According to r²SCAN+rVV10, Rh2CoRu5Ni4 (Cm, monoclinic) (remark: doubtful: it includes the strain energy of another functional's geometry) has an energy of mixing from RhCo3Ni2 and RhRu3Ni2 in the Amm2 structure of 19.66 meV/atom.